DFT results

Calculations on Ca₃CSe [Cm, No. 8] with PET-MAD, harmonic, on a structure that the potential relaxed and DFT didn't yield a frequency of the softest zone-centre optic mode with a machine-learning interatomic potential (negative when imaginary) of -2 cm⁻¹, a highest Γ-point phonon frequency without LO-TO splitting (machine-learning potential) of 1737 cm⁻¹, a lowest phonon frequency at cell-doubling wavevectors from a machine-learning potential (negative if imaginary) of -3 cm⁻¹ and a maximum phonon frequency (machine-learning potential) of 1737 cm⁻¹.
With PET-OMat, harmonic, on a structure that the potential relaxed and DFT didn't, we obtain for Eu3Dy2Si3 [P4/mbm] a frequency of the softest zone-centre optic mode with a machine-learning interatomic potential (negative when imaginary) of 31 cm⁻¹, a highest Γ-point phonon frequency without LO-TO splitting (machine-learning potential) of 344 cm⁻¹, a lowest phonon frequency at cell-doubling wavevectors from a machine-learning potential (negative if imaginary) of 16 cm⁻¹, an imaginary soft-mode frequency from an ML potential (most negative value, 0 if none) of 0 cm⁻¹, a maximum phonon frequency (machine-learning potential) of 344 cm⁻¹ and an average phonon frequency from a machine-learning interatomic potential of 131 cm⁻¹.
Calculations on La₂Zn₃P₄ [Pmn2₁, No. 31] with PET-MAD, harmonic, on a structure that the potential relaxed and DFT didn't yield a frequency of the softest zone-centre optic mode with a machine-learning interatomic potential (negative when imaginary) of 54 cm⁻¹, a highest Γ-point phonon frequency without LO-TO splitting (machine-learning potential) of 342 cm⁻¹, a lowest phonon frequency at cell-doubling wavevectors from a machine-learning potential (negative if imaginary) of 39 cm⁻¹, an imaginary soft-mode frequency from an ML potential (most negative value, 0 if none) of 0 cm⁻¹, a maximum phonon frequency (machine-learning potential) of 342 cm⁻¹ and an average phonon frequency from a machine-learning interatomic potential of 178 cm⁻¹.
With PET-MAD, harmonic, on a structure that the potential relaxed and DFT didn't, we obtain for SrAu5Al2As [Pmmn] a frequency of the softest zone-centre optic mode with a machine-learning interatomic potential (negative when imaginary) of 14 cm⁻¹, a highest Γ-point phonon frequency without LO-TO splitting (machine-learning potential) of 292 cm⁻¹, a lowest phonon frequency at cell-doubling wavevectors from a machine-learning potential (negative if imaginary) of 6 cm⁻¹, an imaginary soft-mode frequency from an ML potential (most negative value, 0 if none) of 0 cm⁻¹, a maximum phonon frequency (machine-learning potential) of 312 cm⁻¹ and an average phonon frequency from a machine-learning interatomic potential of 118 cm⁻¹.
Calculations on In₂WN₄ [Imma, No. 74] with PET-MAD, harmonic, on a structure that the potential relaxed and DFT didn't yield a frequency of the softest zone-centre optic mode with a machine-learning interatomic potential (negative when imaginary) of 80 cm⁻¹, a highest Γ-point phonon frequency without LO-TO splitting (machine-learning potential) of 873 cm⁻¹, a lowest phonon frequency at cell-doubling wavevectors from a machine-learning potential (negative if imaginary) of 64 cm⁻¹, an imaginary soft-mode frequency from an ML potential (most negative value, 0 if none) of 0 cm⁻¹, a maximum phonon frequency (machine-learning potential) of 878 cm⁻¹ and an average phonon frequency from a machine-learning interatomic potential of 352 cm⁻¹.
Calculations on Mo₄RhB₄ [C2/m, No. 12] with PET-MAD, harmonic, on a structure that the potential relaxed and DFT didn't yield a frequency of the softest zone-centre optic mode with a machine-learning interatomic potential (negative when imaginary) of 93 cm⁻¹, a highest Γ-point phonon frequency without LO-TO splitting (machine-learning potential) of 673 cm⁻¹, a lowest phonon frequency at cell-doubling wavevectors from a machine-learning potential (negative if imaginary) of 49 cm⁻¹, an imaginary soft-mode frequency from an ML potential (most negative value, 0 if none) of 0 cm⁻¹, a maximum phonon frequency (machine-learning potential) of 677 cm⁻¹ and an average phonon frequency from a machine-learning interatomic potential of 342 cm⁻¹.
With PET-MAD, harmonic, on a structure that the potential relaxed and DFT didn't, we obtain for NiCu₄P₂ [Ibam, No. 72] a frequency of the softest zone-centre optic mode with a machine-learning interatomic potential (negative when imaginary) of -34 cm⁻¹, a highest Γ-point phonon frequency without LO-TO splitting (machine-learning potential) of 361 cm⁻¹, a lowest phonon frequency at cell-doubling wavevectors from a machine-learning potential (negative if imaginary) of -39 cm⁻¹, an imaginary soft-mode frequency from an ML potential (most negative value, 0 if none) of -39 cm⁻¹ and a maximum phonon frequency (machine-learning potential) of 367 cm⁻¹.
Calculations on CaMgGe₂ [Pnma, No. 62] with PET-MAD, harmonic, on a structure that the potential relaxed and DFT didn't yield a frequency of the softest zone-centre optic mode with a machine-learning interatomic potential (negative when imaginary) of 43 cm⁻¹, a highest Γ-point phonon frequency without LO-TO splitting (machine-learning potential) of 294 cm⁻¹, a lowest phonon frequency at cell-doubling wavevectors from a machine-learning potential (negative if imaginary) of 30 cm⁻¹, an imaginary soft-mode frequency from an ML potential (most negative value, 0 if none) of 0 cm⁻¹, a maximum phonon frequency (machine-learning potential) of 298 cm⁻¹ and an average phonon frequency from a machine-learning interatomic potential of 163 cm⁻¹.
Calculations on CuZn₃O₃ [Pmm2, No. 25] with PET-MAD, harmonic, on a structure that the potential relaxed and DFT didn't yield a frequency of the softest zone-centre optic mode with a machine-learning interatomic potential (negative when imaginary) of 11 cm⁻¹, a highest Γ-point phonon frequency without LO-TO splitting (machine-learning potential) of 575 cm⁻¹, a lowest phonon frequency at cell-doubling wavevectors from a machine-learning potential (negative if imaginary) of -54 cm⁻¹, an imaginary soft-mode frequency from an ML potential (most negative value, 0 if none) of -54 cm⁻¹ and a maximum phonon frequency (machine-learning potential) of 578 cm⁻¹.
With PET-MAD, harmonic, on a structure that the potential relaxed and DFT didn't, we obtain for Zn₂O [Cmc2₁, No. 36] a frequency of the softest zone-centre optic mode with a machine-learning interatomic potential (negative when imaginary) of -10 cm⁻¹, a highest Γ-point phonon frequency without LO-TO splitting (machine-learning potential) of 563 cm⁻¹, a lowest phonon frequency at cell-doubling wavevectors from a machine-learning potential (negative if imaginary) of -43 cm⁻¹, an imaginary soft-mode frequency from an ML potential (most negative value, 0 if none) of -43 cm⁻¹ and a maximum phonon frequency (machine-learning potential) of 579 cm⁻¹.
With PET-MAD, harmonic, on a structure that the potential relaxed and DFT didn't, we obtain for Y2Pt3Si [Pc] a frequency of the softest zone-centre optic mode with a machine-learning interatomic potential (negative when imaginary) of 51 cm⁻¹, a highest Γ-point phonon frequency without LO-TO splitting (machine-learning potential) of 379 cm⁻¹, a lowest phonon frequency at cell-doubling wavevectors from a machine-learning potential (negative if imaginary) of 42 cm⁻¹, an imaginary soft-mode frequency from an ML potential (most negative value, 0 if none) of 0 cm⁻¹, a maximum phonon frequency (machine-learning potential) of 380 cm⁻¹ and an average phonon frequency from a machine-learning interatomic potential of 148 cm⁻¹.
With PET-MAD, harmonic, on a structure that the potential relaxed and DFT didn't, we obtain for YGaO₂ [R3̄m, No. 166] a frequency of the softest zone-centre optic mode with a machine-learning interatomic potential (negative when imaginary) of 69 cm⁻¹, a highest Γ-point phonon frequency without LO-TO splitting (machine-learning potential) of 750 cm⁻¹, a lowest phonon frequency at cell-doubling wavevectors from a machine-learning potential (negative if imaginary) of 44 cm⁻¹, an imaginary soft-mode frequency from an ML potential (most negative value, 0 if none) of 0 cm⁻¹, a maximum phonon frequency (machine-learning potential) of 766 cm⁻¹ and an average phonon frequency from a machine-learning interatomic potential of 293 cm⁻¹.
With PET-MAD, harmonic, on a structure that the potential relaxed and DFT didn't, we obtain for LaYNi₂Te₅ [P1, No. 1] a frequency of the softest zone-centre optic mode with a machine-learning interatomic potential (negative when imaginary) of 6 cm⁻¹, a highest Γ-point phonon frequency without LO-TO splitting (machine-learning potential) of 252 cm⁻¹, a lowest phonon frequency at cell-doubling wavevectors from a machine-learning potential (negative if imaginary) of 3 cm⁻¹ and a maximum phonon frequency (machine-learning potential) of 254 cm⁻¹.
Calculations on BaZrNbSe5 [P-1] with PET-OMat, harmonic, on a structure that the potential relaxed and DFT didn't yield a frequency of the softest zone-centre optic mode with a machine-learning interatomic potential (negative when imaginary) of 14 cm⁻¹, a highest Γ-point phonon frequency without LO-TO splitting (machine-learning potential) of 328 cm⁻¹, a lowest phonon frequency at cell-doubling wavevectors from a machine-learning potential (negative if imaginary) of -2 cm⁻¹ and a maximum phonon frequency (machine-learning potential) of 328 cm⁻¹.
With a learned potential, harmonic, on a structure that the potential relaxed and DFT didn't, we obtain for Pb₅Ti₆SnO₁₈ [P4mm, No. 99] (element: Sn) a frequency of the softest zone-centre optic mode with a machine-learning interatomic potential (negative when imaginary) of -21 cm⁻¹, a highest Γ-point phonon frequency without LO-TO splitting (machine-learning potential) of 898 cm⁻¹, a lowest phonon frequency at cell-doubling wavevectors from a machine-learning potential (negative if imaginary) of -21 cm⁻¹, an imaginary soft-mode frequency from an ML potential (most negative value, 0 if none) of -21 cm⁻¹ and a maximum phonon frequency (machine-learning potential) of 931 cm⁻¹.
Calculations on CrSnF7 [C2221] with PET-OMat, harmonic, on a structure that the potential relaxed and DFT didn't yield a frequency of the softest zone-centre optic mode with a machine-learning interatomic potential (negative when imaginary) of 65 cm⁻¹, a highest Γ-point phonon frequency without LO-TO splitting (machine-learning potential) of 653 cm⁻¹, a lowest phonon frequency at cell-doubling wavevectors from a machine-learning potential (negative if imaginary) of 27 cm⁻¹, an imaginary soft-mode frequency from an ML potential (most negative value, 0 if none) of 0 cm⁻¹, a maximum phonon frequency (machine-learning potential) of 671 cm⁻¹ and an average phonon frequency from a machine-learning interatomic potential of 291 cm⁻¹.
Calculations on HgBeSe₂ [Pna2₁, No. 33] with PET-MAD, harmonic, on a structure that the potential relaxed and DFT didn't yield a frequency of the softest zone-centre optic mode with a machine-learning interatomic potential (negative when imaginary) of 30 cm⁻¹, a highest Γ-point phonon frequency without LO-TO splitting (machine-learning potential) of 510 cm⁻¹, a lowest phonon frequency at cell-doubling wavevectors from a machine-learning potential (negative if imaginary) of 28 cm⁻¹, an imaginary soft-mode frequency from an ML potential (most negative value, 0 if none) of 0 cm⁻¹, a maximum phonon frequency (machine-learning potential) of 522 cm⁻¹ and an average phonon frequency from a machine-learning interatomic potential of 206 cm⁻¹.
With PET-MAD, harmonic, on a structure that the potential relaxed and DFT didn't, we obtain for Sr₃NiO₄ [Immm, No. 71] a frequency of the softest zone-centre optic mode with a machine-learning interatomic potential (negative when imaginary) of 73 cm⁻¹, a highest Γ-point phonon frequency without LO-TO splitting (machine-learning potential) of 574 cm⁻¹, a lowest phonon frequency at cell-doubling wavevectors from a machine-learning potential (negative if imaginary) of 60 cm⁻¹, an imaginary soft-mode frequency from an ML potential (most negative value, 0 if none) of 0 cm⁻¹, a maximum phonon frequency (machine-learning potential) of 574 cm⁻¹ and an average phonon frequency from a machine-learning interatomic potential of 272 cm⁻¹.
Calculations on NiBBi [P1̄, No. 2] with PET-MAD, harmonic, on a structure that the potential relaxed and DFT didn't yield a frequency of the softest zone-centre optic mode with a machine-learning interatomic potential (negative when imaginary) of 6 cm⁻¹, a highest Γ-point phonon frequency without LO-TO splitting (machine-learning potential) of 812 cm⁻¹, a lowest phonon frequency at cell-doubling wavevectors from a machine-learning potential (negative if imaginary) of 3 cm⁻¹, an imaginary soft-mode frequency from an ML potential (most negative value, 0 if none) of 0 cm⁻¹, a maximum phonon frequency (machine-learning potential) of 812 cm⁻¹ and an average phonon frequency from a machine-learning interatomic potential of 273 cm⁻¹.
Calculations on BaZn₃O₄ [Pmn2₁, No. 31] with PET-MAD, harmonic, on a structure that the potential relaxed and DFT didn't yield a frequency of the softest zone-centre optic mode with a machine-learning interatomic potential (negative when imaginary) of 68 cm⁻¹, a highest Γ-point phonon frequency without LO-TO splitting (machine-learning potential) of 589 cm⁻¹, a lowest phonon frequency at cell-doubling wavevectors from a machine-learning potential (negative if imaginary) of 26 cm⁻¹, an imaginary soft-mode frequency from an ML potential (most negative value, 0 if none) of 0 cm⁻¹, a maximum phonon frequency (machine-learning potential) of 592 cm⁻¹ and an average phonon frequency from a machine-learning interatomic potential of 284 cm⁻¹.
With PET-MAD, harmonic, on a structure that the potential relaxed and DFT didn't, we obtain for TiNbSn₂ [Pm, No. 6] a frequency of the softest zone-centre optic mode with a machine-learning interatomic potential (negative when imaginary) of 41 cm⁻¹, a highest Γ-point phonon frequency without LO-TO splitting (machine-learning potential) of 282 cm⁻¹, a lowest phonon frequency at cell-doubling wavevectors from a machine-learning potential (negative if imaginary) of 24 cm⁻¹, an imaginary soft-mode frequency from an ML potential (most negative value, 0 if none) of 0 cm⁻¹, a maximum phonon frequency (machine-learning potential) of 282 cm⁻¹ and an average phonon frequency from a machine-learning interatomic potential of 152 cm⁻¹.
With PET-MAD, harmonic, on a structure that the potential relaxed and DFT didn't, we obtain for YMo₂N₃ [P3̄, No. 147] a frequency of the softest zone-centre optic mode with a machine-learning interatomic potential (negative when imaginary) of 42 cm⁻¹, a highest Γ-point phonon frequency without LO-TO splitting (machine-learning potential) of 781 cm⁻¹, a lowest phonon frequency at cell-doubling wavevectors from a machine-learning potential (negative if imaginary) of 7 cm⁻¹, an imaginary soft-mode frequency from an ML potential (most negative value, 0 if none) of 0 cm⁻¹, a maximum phonon frequency (machine-learning potential) of 781 cm⁻¹ and an average phonon frequency from a machine-learning interatomic potential of 378 cm⁻¹.
Calculations on V2NiCu [P21/m] with PET-OMat, harmonic, on a structure that the potential relaxed and DFT didn't yield a frequency of the softest zone-centre optic mode with a machine-learning interatomic potential (negative when imaginary) of 16 cm⁻¹, a highest Γ-point phonon frequency without LO-TO splitting (machine-learning potential) of 346 cm⁻¹, a lowest phonon frequency at cell-doubling wavevectors from a machine-learning potential (negative if imaginary) of 8 cm⁻¹, an imaginary soft-mode frequency from an ML potential (most negative value, 0 if none) of 0 cm⁻¹, a maximum phonon frequency (machine-learning potential) of 346 cm⁻¹ and an average phonon frequency from a machine-learning interatomic potential of 195 cm⁻¹.
Calculations on Hg₃BeS₄ [Pmn2₁, No. 31] with PET-MAD, harmonic, on a structure that the potential relaxed and DFT didn't yield a frequency of the softest zone-centre optic mode with a machine-learning interatomic potential (negative when imaginary) of 21 cm⁻¹, a highest Γ-point phonon frequency without LO-TO splitting (machine-learning potential) of 527 cm⁻¹, a lowest phonon frequency at cell-doubling wavevectors from a machine-learning potential (negative if imaginary) of 16 cm⁻¹, an imaginary soft-mode frequency from an ML potential (most negative value, 0 if none) of 0 cm⁻¹, a maximum phonon frequency (machine-learning potential) of 544 cm⁻¹ and an average phonon frequency from a machine-learning interatomic potential of 204 cm⁻¹.
With PET-OMat, harmonic, on a structure that the potential relaxed and DFT didn't, we obtain for Sr₄CaSi₂ [Pmc2₁, No. 26] a frequency of the softest zone-centre optic mode with a machine-learning interatomic potential (negative when imaginary) of 13 cm⁻¹, a highest Γ-point phonon frequency without LO-TO splitting (machine-learning potential) of 250 cm⁻¹, a lowest phonon frequency at cell-doubling wavevectors from a machine-learning potential (negative if imaginary) of -31 cm⁻¹, an imaginary soft-mode frequency from an ML potential (most negative value, 0 if none) of -31 cm⁻¹ and a maximum phonon frequency (machine-learning potential) of 250 cm⁻¹.
Calculations on Ti3NbP5 [P3m1] with PET-MAD, harmonic, on a structure that the potential relaxed and DFT didn't yield a frequency of the softest zone-centre optic mode with a machine-learning interatomic potential (negative when imaginary) of -94 cm⁻¹, a highest Γ-point phonon frequency without LO-TO splitting (machine-learning potential) of 486 cm⁻¹, a lowest phonon frequency at cell-doubling wavevectors from a machine-learning potential (negative if imaginary) of -94 cm⁻¹, an imaginary soft-mode frequency from an ML potential (most negative value, 0 if none) of -94 cm⁻¹ and a maximum phonon frequency (machine-learning potential) of 486 cm⁻¹.
With PET-MAD, harmonic, on a structure that the potential relaxed and DFT didn't, we obtain for Ti₂TaN₂ [Cmce, No. 64] a frequency of the softest zone-centre optic mode with a machine-learning interatomic potential (negative when imaginary) of 28 cm⁻¹, a highest Γ-point phonon frequency without LO-TO splitting (machine-learning potential) of 615 cm⁻¹, a lowest phonon frequency at cell-doubling wavevectors from a machine-learning potential (negative if imaginary) of 17 cm⁻¹, an imaginary soft-mode frequency from an ML potential (most negative value, 0 if none) of 0 cm⁻¹, a maximum phonon frequency (machine-learning potential) of 621 cm⁻¹ and an average phonon frequency from a machine-learning interatomic potential of 349 cm⁻¹.
Calculations on In4WO5 [P21/c] with PET-MAD, harmonic, on a structure that the potential relaxed and DFT didn't yield a frequency of the softest zone-centre optic mode with a machine-learning interatomic potential (negative when imaginary) of 8 cm⁻¹, a highest Γ-point phonon frequency without LO-TO splitting (machine-learning potential) of 907 cm⁻¹, a lowest phonon frequency at cell-doubling wavevectors from a machine-learning potential (negative if imaginary) of -8 cm⁻¹, an imaginary soft-mode frequency from an ML potential (most negative value, 0 if none) of -8 cm⁻¹ and a maximum phonon frequency (machine-learning potential) of 907 cm⁻¹.
Calculations on Sn₂BiF [P2₁/m, No. 11] with PET-MAD, harmonic, on a structure that the potential relaxed and DFT didn't yield a frequency of the softest zone-centre optic mode with a machine-learning interatomic potential (negative when imaginary) of 31 cm⁻¹, a highest Γ-point phonon frequency without LO-TO splitting (machine-learning potential) of 213 cm⁻¹, a lowest phonon frequency at cell-doubling wavevectors from a machine-learning potential (negative if imaginary) of 19 cm⁻¹, an imaginary soft-mode frequency from an ML potential (most negative value, 0 if none) of 0 cm⁻¹, a maximum phonon frequency (machine-learning potential) of 357 cm⁻¹ and an average phonon frequency from a machine-learning interatomic potential of 124 cm⁻¹.
Calculations on Cu₃ZnO₄ [P4̄m2, No. 115] with PET-OMat, harmonic, on a structure that the potential relaxed and DFT didn't yield a frequency of the softest zone-centre optic mode with a machine-learning interatomic potential (negative when imaginary) of 5 cm⁻¹, a highest Γ-point phonon frequency without LO-TO splitting (machine-learning potential) of 603 cm⁻¹, a lowest phonon frequency at cell-doubling wavevectors from a machine-learning potential (negative if imaginary) of 2 cm⁻¹, an imaginary soft-mode frequency from an ML potential (most negative value, 0 if none) of 0 cm⁻¹, a maximum phonon frequency (machine-learning potential) of 603 cm⁻¹ and an average phonon frequency from a machine-learning interatomic potential of 295 cm⁻¹.
With PET-MAD, harmonic, on a structure that the potential relaxed and DFT didn't, we obtain for Ga2O [P21/c] a frequency of the softest zone-centre optic mode with a machine-learning interatomic potential (negative when imaginary) of -16 cm⁻¹, a highest Γ-point phonon frequency without LO-TO splitting (machine-learning potential) of 693 cm⁻¹, a lowest phonon frequency at cell-doubling wavevectors from a machine-learning potential (negative if imaginary) of -35 cm⁻¹, an imaginary soft-mode frequency from an ML potential (most negative value, 0 if none) of -35 cm⁻¹ and a maximum phonon frequency (machine-learning potential) of 695 cm⁻¹.
With PET-OMat, harmonic, on a structure that the potential relaxed and DFT didn't, we obtain for CuZrO3 [P-1] a frequency of the softest zone-centre optic mode with a machine-learning interatomic potential (negative when imaginary) of 17 cm⁻¹, a highest Γ-point phonon frequency without LO-TO splitting (machine-learning potential) of 702 cm⁻¹, a lowest phonon frequency at cell-doubling wavevectors from a machine-learning potential (negative if imaginary) of 9 cm⁻¹, an imaginary soft-mode frequency from an ML potential (most negative value, 0 if none) of 0 cm⁻¹, a maximum phonon frequency (machine-learning potential) of 713 cm⁻¹ and an average phonon frequency from a machine-learning interatomic potential of 334 cm⁻¹.